Q: What does GFN1-xTB (tight binding) give for SnGe in P6_3/mmc?
A: The volume is 21.3 Å³ per atom.